First-principles data

formula  case  theory  remark  result
monoclinic HfO$_{2}$  $\mathrm{Ba_{Hf}}$–$\mathrm{Si_{Hf}}$ pair, charge -2, C1 symmetry  RPBE at r2SCAN's lattice  -  mean distance from Si to 2 O neighbours (for the defect's Si) 1.666 Å
H$_{2}$O$_{2}$-induced Ta–N bond breaking without O–O dissociation at an oxidized tantalum nitride surface in water (cluster model: TaO(OH)$_{2}$-NHTaO(OH)$_{2}$)  3 further explicit waters, etchant at 1 mol/L, a path on which the metal first binds the new group  ωB97M-V/SMD//B3LYP-D4  this method missed its lab check; rough, as its top isn't a saddle; the metal has fewer neighbors than in many solids, so may react far more easily than its film; the metal may hold too few waters; ωB97M-V's barriers on metals are below measured ones; forms with a further bridge, which can be much lower, were left out  Gibbs energy barrier at 25 °C (largest rise from the reactants or any minimum reached first) 31.3 kJ/mol; log10 of the Eyring rate per bond in s⁻¹ (25 °C, 1 mol/L of etchant) 7.3